Task: estimate the PBE result for HgZn<sub>4</sub>Se<sub>4</sub>Te (Imm2) (under biaxial strain of +2.4% in the (001) plane).
Answer: mean electron effective mass 0.05 electron masses